First-principles data

Q: What does r²SCAN+D4 give for PNO (P3_2)?
A: The static dielectric constant is 7.0.